First-principles data

At the r²SCAN-D4//PBE0-D3(BJ) level, the gas-phase reaction SiMe3(tBu) → SiHMe3 + Me2C=CH2 (remark: not checked against measurements) shows a single-step enthalpy barrier at 298 K of 356.7 kJ mol⁻¹. According to PBE0-D3(BJ)//ωB97X-D3(BJ), the gas-phase ion-pair formation e⁻ + Hf(NMe2)3 → Hf(NMe2)2⁺ + NMe2⁻ + e⁻ (remark: not checked against measurements) has a thermochemical threshold at 0 K of 8.96 eV. According to DFT-r2SCAN, interstitial O in a non-crystalline In-Ga-Zn mixed oxide (In:Ga:Zn = 2:3:1 by moles of metal) (site relaxing to an O–O peroxide dimer in the 0 charge state, with neighbors Ga at 1.89 Å and In at 2.37 Å on one end, Ga at 1.94 Å and In at 2.20 Å on the other) (remark: a learned potential made the glass; not checked against measurements, and a related check on crystals missed; the RPA puts such levels lower in energy; one site in one model) has an E_c − ε(0/2−) of 0.74 eV. According to rev-vdW-DF2//r²SCAN+rVV10, adsorbed SiH2I2 on a bare α-Al2O3 (0001) surface (coverage 0.73 per nm², reacted: split into SiH (on O), H (on Al) and 2 × I (on Al), 1 Si-H and 2 I-Si bonds opened) (remark: not checked against measurements; other products may be lower) has an E_ads for reactive adsorption from the gas phase (negative if exothermic) of -5.05 eV. According to r²SCAN ΔSCF, the S_O–Vac_O complex in β-gallium sesquioxide (charge +2, on the O site with 4 Ga at 1.87 to 2.07 Å and the O site with 3 Ga at 1.84 to 1.94 Å, atom: S with 4 Ga at 2.23 to 2.85 Å and 4 O at 2.81 to 2.85 Å, part of the defect) (remark: such values missed their lab check, which had only other elements) has a ΔE_B(S 2p) relative to S_O (q = 0) of 0.94 eV, a S 2p BE shift due to initial-state effects, relative to the S-on-O defect at q = 0 of 1.00 eV and a final-state contribution to the S 2p core-level shift relative to S on the O site in charge state 0 of -0.06 eV. At the rev-vdW-DF2//r²SCAN+rVV10 level, the reaction WF4* → WF3* + F* (further dissociation; following WF6 → WF5* + F* and then WF5* → WF4* + F*; the grafted W is bonded to three Ru of the surface) on bare Ru(0001) (1.01 nm² cell) (remark: not checked against measurements) shows a reaction energy ΔE of 0.91 eV and a reaction energy to the product, at the best site found of 0.70 eV. According to PBE0-D3(BJ)//ωB97X-D3(BJ), the Cl-loss channel forming TaCl4(CO)⁻ in DEA to gaseous TaCl5(CO) (remark: not checked against measurements) has a thermochemical threshold at 0 K of 0.62 eV. At the RPBE//rev-vdW-DF2 level, HfBr4/HfSi(210) (Si termination, lattice parameters b < c < a) (remark: the same calculation in rev-vdW-DF2 missed its lab check) shows an adsorption energy, with more negative values meaning stronger binding of -1.13 eV and a formation energy relative to Hf(s), HBr(g) and H2(g) of -6.63 eV. According to ωB97X-D3(BJ), gaseous SnMe2(OMe)2 (name: dimethoxodimethyltin) has a r(Sn-C) (center to ligand) of 2.112 Å, a r(Sn-O) (center to ligand) of 1.967 Å, a bond angle ∠(C–Sn–C) of 122 degrees, a smallest ∠(C–Sn–O) of 104 degrees, a largest ∠C–Sn–O of 111 degrees and a bond angle ∠(O–Sn–O) of 105 degrees. According to rev-vdW-DF2, the dissociation of adsorbed SiCl into adsorbed Cl and adsorbed Si on the Si-terminated TaSi2(10-12) surface (remark: DFT didn't follow the whole path) has a d_TS(Si-Cl), breaking bond of 2.25 Å, a magnitude of the imaginary frequency at the transition state in the rigid-slab approximation of 31 cm-1, a q_Bader(ads) at the TS of -0.48 e and a ΔZPE‡ (forward) of -0.02 eV. At the RPBE//rev-vdW-DF2 level, SiI2OC(CH3)(CHC(CH3)(O)) adsorbed on Si-terminated IrSi(011) (axes b < a < c) (remark: the same calculation in rev-vdW-DF2 missed its lab check) shows a formation energy with respect to gaseous CH4, H2O, SiH4, HI and H2 of 3.55 eV. According to harmonic transition-state theory on optB88-vdW//rev-vdW-DF2, the reaction AlCl2F* → AlCl2* + F* on Al/Ni-terminated NiAl(110) (remark: the same calculation in rev-vdW-DF2 missed its lab check on barriers) has a log10 of the forward rate coefficient in s⁻¹ at 200 °C of 6.1, a log10 of the forward rate coefficient in s⁻¹ at 300 °C of 7.4, a log10 of the forward rate coefficient in s⁻¹ at 400 °C of 8.3, a log₁₀(k_−1/s⁻¹), reverse step, per site with θ = 1 for each reacting adsorbate, T = 300 °C of 11.9 and a log10 of the reactive uptake coefficient per gas-surface collision at T = 300 °C of 0.0. At the DFT-r2SCAN level, a single S atom in the aluminum vacancy (V_Al), shifted away from the vacancy centre, in aluminium in Fm-3m (supercell size: 108 sites) shows a QTAIM atomic charge q(S) of -1.78 e, a closest S-Al contact of 2.38 Å, a S off-site displacement of 0.68 Å, a number of atoms in the first coordination shell around S of 3, a relaxation volume ΔV_rel of 5.8 Å³ and a lowest eigenvalue of the elastic dipole tensor of 1.6 eV. At the ωB97M-V//PBE0-D3(BJ) level, gaseous [V(CF3)4]2 (remark: a ground state's spin is unsure) shows a multiplicity (2S + 1) of the ground state of 3. At the PBEsol ΔSCF on r²SCAN geometries level, Al on Hf's site in monoclinic HfO2 in P21/c (charge -1, atom: O with 1 Al at 2.07 Å and 3 Hf at 2.13 to 2.27 Å, 2.1 Å from the defect) (remark: such values missed their lab check) shows an O 1s binding energy shift with respect to the corresponding site in the pristine bulk of -0.48 eV and an O 1s core-level binding energy shift relative to the average over O sites in the perfect crystal of -0.24 eV. According to scalar-relativistic r²SCAN, the isolated neutral Zn–Kr diatomic system (lowest-energy electronic solution found, vs. two non-interacting atoms) (remark: not checked against measurements) has a two-body interaction energy at 0.6 Å separation of 976.4 eV, a two-body interaction energy at 0.7 Å separation of 557.3 eV, a two-body interaction energy at 0.8 Å separation of 317.3 eV, a two-body interaction energy at 0.9 Å separation of 190.2 eV, a two-body interaction energy at 1 Å separation of 119.6 eV and a two-body interaction energy at 1.1 Å separation of 77.81 eV. According to PBEsol + Boltzmann transport with a constant mean free path, Ba1 Cu1 P1 in P63/mmc (r2SCAN lattice parameters and atomic positions) (remark: the same calculation in r2SCAN missed its lab check; the mean Hall coefficient's sign depends on the scattering that is assumed; so anisotropic that a polycrystal's value can lie far from the mean) has an apparent charge-carrier density from the modulus of the mean Hall constant at 295 K of 0.551 ×10²² cm⁻³ and a Hall mobility at 295 K normalized to a 1 nm mean free path of 1.64 cm2/V·s. According to DFT-PBEsol, wurtzite-structure AlN with 41.7% of its cation sites occupied by Gd (relaxed lattice parameters and positions (zero stress), one Al28Gd20N48 SQS, no configurational averaging) has a piezoelectrically stiffened longitudinal sound velocity along the c axis of 6.16 km s⁻¹. At the rev-vdW-DF2//r²SCAN+rVV10 level, Hf(OMe)4 adsorbed on amorphous SiO2 with 4.1 F per nm² (coverage 0.69 per nm², reacted: split into HfC3H9O3 (on O) and CH3O (on Si), 1 Hf-O bond opened) (remark: not checked against measurements; one small patch, and a learned potential made the glass; counts from the monomer, though the vapour can be largely dimers; the surface is metastable, as it has a lower form; other products may be lower) shows an E_ads for reactive adsorption from the gas phase (negative if exothermic) of -1.29 eV. According to CCSD(T)//PBE0-D3(BJ), the gas-phase reaction Zn(NiPr2)2 → Zn(NHiPr)(NiPr2) + propene (remark: not checked against measurements) has a single-step enthalpy barrier at 298 K of 255.3 kJ mol⁻¹. At the r²SCAN+rVV10 level, a 6-atom copper cluster supported on monolayer HfS2 in the 1T phase (most favorable stacked or standing-up configuration) shows a shortest Cu-Cu bond length in the cluster of 2.32 Å, a minimum distance to surface S atoms of 2.23 Å, a sum of the Bader charges of the cluster atoms of 1.23 e, a net spin magnetization of the cluster by Hirshfeld partitioning of 0.0 Bohr magnetons and an adhesion energy from a single-point free-cluster reference at the supported geometry (positive if bound) of 4.97 eV. According to r²SCAN+rVV10, an inhibitor layer of butylamine (bound by BuNH2 → C4H10N* + ½ H2) on clean TiN (100) facet (slab cell with a surface area of 1.78 nm²) (remark: this method missed its lab check on layers' densities and losses; its electronic state is in doubt) has a differential reaction energy per molecule between coverages of 5.6 and 6.2 nm⁻² of 0.12 eV. At the r²SCAN+rVV10 level, the reaction B-C + H2O → B-OH + H-C of one molecule with one B-C bond in amorphous SiBCN with 8 at.% H (Si28B24N54C8H10 model) (at one 1.55 Å bond picked as typical, with the attacked B bonded to 2 N and 1 C, and the leaving C to 2 B and 2 Si at angles of 99°, 111° and 118° to the bond, with the molecule beside it, before it reacts) (remark: the glass is a bond-switching model) shows an internuclear distance r between the attacked boron and the leaving carbon of 1.56 Å, a distance between the attacked B and the O of the molecule of 2.42 Å, a distance of the transferred hydrogen atom from the molecule's oxygen atom of 0.98 Å and a distance between the leaving C and the transferred H of 3.23 Å. At the PBEsol on r²SCAN geometries level, Al-for-Ru substitution in amorphous Ru50Ti50 (average over sites) (remark: not checked against measurements; a learned potential made the glass) shows an E_sub with μ_Al and μ_Ru set to the bulk elements of -0.43 eV. According to RPBE//r²SCAN+rVV10, the reaction Cu* + 2 HCl(g) + PMe3(g) → CuCl2(PMe3)(g) + H2(g) at the added Cu atom (originally bonded to 3 Cu) on adatom on Cu(111) (A = 1.37 nm² per surface cell) (remark: not checked against measurements) has an overall reaction energy per atom removed of -1.08 eV. According to rev-vdW-DF2, TaF4* → TaF3* + F* on the N-terminated ε-TaN(10-11) surface (remark: this method missed its lab check) has a barrier height from the adsorbed reactant to the transition state of 0.46 eV. According to ωB97X-D3(BJ), the gas-phase reaction Al(CH3CH(CH3)O)(CH3)2 + cyclo[OSiH2OSiH2OSiH2] → Al(OSiH2OSiH2OSiH2OCH(CH3)2)(CH3)2 (second reactant: a molecular model of a siloxane ring of three Si; surface modeled: silica) (remark: the new group bends back onto the metal, which a surface may not allow; the bond is only partly broken in the product) has a change in entropy from reactants to products at 298 K and 1 bar of -207.7 J/(mol K) and a ΣZPE(products) − ΣZPE(reactants) of 9.7 kJ mol⁻¹. At the r²SCAN+rVV10 level, polar orthorhombic ZrO2 (space group 29) with a cation-site Ti fraction of 6.25% ((111)-oriented film at -3% epitaxial strain, biaxial, one Zr30Ti2O64 special quasirandom structure, uniform switching through the t-phase) shows a mean anion displacement relative to the cations of 0.605 Å and a mean effective charge of an anion over its switching displacement of -1.98 e. According to ωB97X-D3(BJ), gaseous SnCl2(NH2)2⁻ (doublet, anion of: diamidodichlorotin) has a r(Sn-Cl) (center to ligand) of 2.552 Å, a r(Sn-N) (center to ligand) of 2.050 Å, a bond angle ∠(Cl–Sn–Cl) of 171 degrees, a smallest ∠(Cl–Sn–N) of 92 degrees, a largest ∠Cl–Sn–N of 93 degrees and a bond angle ∠(N–Sn–N) of 109 degrees. At the scalar-relativistic r²SCAN level, the isolated neutral Zn–Mo diatomic system (lowest-energy electronic solution found, vs. two non-interacting atoms) (remark: not checked against measurements) shows a two-body interaction energy at 0.3 Å separation of 8050.0 eV, a two-body interaction energy at 0.35 Å separation of 5419.6 eV, a two-body interaction energy at 0.4 Å separation of 3753.7 eV, a two-body interaction energy at 0.45 Å separation of 2679.1 eV, a two-body interaction energy at 0.5 Å separation of 1973.0 eV and a two-body interaction energy at 0.6 Å separation of 1057.6 eV. According to DFT (LDA), parallel bilayer InSe with AbbA BccB stacking (0.5 GPa out-of-plane compression, bottom-to-top site notation, anions capitalized) (remark: not checked against measurements) has an interlayer distance between facing atomic planes of 2.790 Å, a potential step (top vacuum minus bottom vacuum) of -16.5 mV, an interlayer shear frequency ω_S in the rigid-layer model of 16.1 cm-1, a layer-breathing phonon frequency with the layers treated as rigid of 28.1 cm-1 and a change in average atomic-site electrostatic potential from the bottom layer to the top layer of -18.5 mV. At the ωB97M-V/SMD//B3LYP-D4 with no outer waters level, the aqueous equilibrium [Ga(H2O)6]³⁺ + C2H2N3⁻ ⇌ [Ga(C2H3N3)(OH)(H2O)4]²⁺ + H2O (ligand, in any protonation state: 1,2,3-triazole) (remark: this method missed its lab check; the method's mean absolute error on like measurements is 8.1 log units) shows a log10 K_assoc at T = 25 °C of 17.8 and a standard Gibbs free energy of reaction at 25 °C of -101.8 kJ mol⁻¹.